Calculated properties

Within vdW-DF3-opt1, Zr2Ta3Si4 [P21/c] is found to have an electronic density of states near the Fermi level (within about 0.4 eV) of 0.356 states/eV per atom.